Q: What does DFT-PBEsol give for Sr$_{4}$Ca$_{3}$Zn$_{2}$ (C2/m, No. 12)?
A: The lowest optical phonon at the zone centre (negative if imaginary) is 31.86 cm⁻¹.

Q: What does DFT-PBEsol give for Nb$_{4}$GaC$_{2}$P (P$\bar{6}$m2, No. 187)?
A: The lowest optical phonon at the zone centre (negative if imaginary) is 106.8 cm⁻¹.

Task: estimate the MACE-MPA-0 (machine-learned potential) result for Ca$_{3}$Pd$_{2}$As$_{4}$ (C2/m, No. 12).
Answer: lowest optical phonon at the zone centre (negative if imaginary) 53.77 cm⁻¹

Task: estimate the DFT-PBEsol result for Zr$_{2}$WVC$_{4}$ (R3m, No. 160).
Answer: lowest optical phonon at the zone centre (negative if imaginary) 101.3 cm⁻¹

Q: What does DFT-PBEsol give for TaWMo$_{2}$ (Immm, No. 71)?
A: The lowest optical phonon at the zone centre (negative if imaginary) is 171.8 cm⁻¹.

Q: What does MEAM (force field) give for V$_{5}$Ni (Cmmm, No. 65)?
A: The lowest optical phonon at the zone centre (negative if imaginary) is 124.9 cm⁻¹.

Q: What does DFT-PBEsol give for ordered Ga$_{0.2}$Al$_{0.8}$Sb (I$\bar{4}$m2, No. 119)?
A: The lowest optical phonon at the zone centre (negative if imaginary) is 46.71 cm⁻¹.

Q: What does DFT (r2SCAN) give for VPdAu (I4mm, No. 107)?
A: The lowest optical phonon at the zone centre (negative if imaginary) is 92.03 cm⁻¹.

Task: estimate the PET-OMat-S (machine-learned potential) result for FeRhCo$_{2}$ (I$\bar{4}$m2, No. 119).
Answer: lowest optical phonon at the zone centre (negative if imaginary) 138.3 cm⁻¹

Q: What does PET-MAD-S 1.6 (machine-learned potential) give for Zr$_{3}$SiN (Cmcm, No. 63)?
A: The lowest optical phonon at the zone centre (negative if imaginary) is 119.7 cm⁻¹.

Q: What does DFT-PBEsol give for RbMgIrCl$_{6}$ (P312, No. 149)?
A: The lowest optical phonon at the zone centre (negative if imaginary) is 54.86 cm⁻¹.

Task: estimate the DFT-PBEsol result for Ti2GeO6 (P42/mnm) (remark: doubtful: two programs disagree under PBEsol).
Answer: lowest optical phonon at the zone centre (negative if imaginary) -47.29 cm⁻¹

Q: What does EAM (force field) give for Ag$_{2}$CuAl$_{2}$ (R$\bar{3}$m, No. 166)?
A: The lowest optical phonon at the zone centre (negative if imaginary) is 49.79 cm⁻¹.

Q: What does DFT-PBEsol give for MnAuZn$_{2}$ (I$\bar{4}$m2, No. 119)?
A: The lowest optical phonon at the zone centre (negative if imaginary) is 121.3 cm⁻¹.

Q: What does PET-OMat-S (machine-learned potential) give for Ca3Ag2 (P4/mbm)?
A: The lowest optical phonon at the zone centre (negative if imaginary) is 62.27 cm⁻¹.

Q: What does PET-OMat-S (machine-learned potential) give for La$_{4}$Zn$_{3}$Ga (R$\bar{3}$m, No. 166)?
A: The lowest optical phonon at the zone centre (negative if imaginary) is 58.40 cm⁻¹.